When Cd$_2$GeTe$_2$Se in R3m is calculated with DD-RSH-CAM with spin-orbit coupling, the computed energy band gap is 1.30 eV.
We ran r2SCAN meta-GGA on Nb3SiC in Cmcm and found that its D$_{calc}$ is 7.35 g/cc, its cohesive energy (E$_{coh}$) is 7.03 eV/atom and its density of states at the Fermi level is 0.443 per eV per atom.
We ran derived from AMSET without the carriers' screening of phonons (r2SCAN's bands fitted to HSE06's, with spin-orbit coupling), and from the phonons' Boltzmann equation (r2SCAN+rVV10) on Pb$_7$Bi$_4$Se$_{13}$ (lead bismuth selenide) in C2/m and found that its peak n-type ZT at 600 K with the lattice thermal conductivity scaled from 300 K is 0.36.
When Mg$_3$ZrNi$_8$Ga$_3$Ge in Pm-3m is calculated with r2SCAN meta-GGA, the ΔE$_f$ is -0.34 eV/atom.